Calculations on Mn$_{4}$Al$_{3}$ (I4/mmm) with GGA-PBEsol yield a formation energy from the elements of -0.2 eV atom⁻¹. Calculations on Ba$_{5}$SrLa$_{2}$In$_{8}$ (I4/mmm) with r2SCAN+SOC yield a DOS within ~0.4 eV of E$_{F}$ of 0.633 states/eV per atom.